DFT results

[WC] 4H-SiC (P63mc, #186), P63mc starting geometry: structural energy difference relative to the P3m1 form = -0.31 meV/atom